Formula, Space group, Case, Theory, Remark, Result
Hf6PtSn, Pm-3, "neutral tin on the platinum site, cell size N_atoms = 32", HSE06 hybrid DFT, -, density of states within about 0.4 eV of the Fermi level 0.597 states/eV per atom
BaRuRhP2, I-4m2, "(100) face, 5.9 Å slab", HSE06 hybrid DFT, -, density of states within about 0.2 eV of the Fermi level 0.454 states/eV per atom
Ba3Ga4Si2, C2/m, "(110) face, 16.2 Å slab", r²SCAN+D3(BJ), -, density of states within about 0.2 eV of the Fermi level 0.444 states/eV per atom
chalcopyrite CdGeP2, I-42d, "phosphorus-site chlorine, site fraction 1/16", DFT-LDA, doubtful: it includes the strain energy of another functional's geometry, substitution energy 0.10 eV
HfSnSSe3, P3m1, -, r²SCAN+D3(BJ), -, lattice constant a 3.751 Å; lattice constant c 24.61 Å
Tl2HSBr, P21/m, "(100) face, 18.0 Å slab", DFT-LDA, -, ionization energy 5.05 eV
Sc3MnRu2, P4/mmm, -, DFT (PBEsol), -, density of states within about 0.4 eV of the Fermi level 0.786 states/eV per atom; spin polarisation near the Fermi level -38.02 %; largest spin moment on one atom 3.025 μB
NbAu2, P6/mmm, "Re substituting for Au, 5.56% Re", mBEEF, -, density of states within about 0.4 eV of the Fermi level 0.407 states/eV per atom
TiS2I2, -, sheet, DFT-LDA, -, ionization energy 6.06 eV
In3AlAs2Sb2, Pmm2, -, HSE06 hybrid DFT, -, calculated widest gap near the Fermi level 0.495 eV; calculated gap between filled and empty levels 0.495 eV
beta1-K2UF6, -, "potassium-site calcium, doped with 16.7% calcium", r2SCAN meta-GGA, -, net spin moment of the cell 7 μB; largest spin moment on one atom 1.968 μB
HfZrS2Se2, Pm, "ultrathin sheet, N = 2 layers", HSE06+D3(BJ), -, calculated smallest direct gap 1.408 eV; hole mass (harmonic mean over directions) 0.227 m_e
CaTiF6, Fm-3m, "(001) face, 8.2 Å slab", HSE06 hybrid DFT, -, electron affinity 4.03 eV
Nb2O5, P-1, "niobium-site ruthenium, site fraction 1/8", DFT (PBEsol), doubtful: it relaxed to a cell whose proportions differ from the given one's by over 8%, substitution energy 7.24 eV
V7Cr, I4/mmm, "(100) face, 6.2 Å slab", r2SCAN meta-GGA, -, density of states within about 0.2 eV of the Fermi level 1.462 states/eV per atom
Co4N, Pm-3m, "Se substituting for N, 1 in 8", MACE-MPA-0 (machine-learned potential), doubtful: a label or description may not fit the structure that was computed, substitution energy 2.76 eV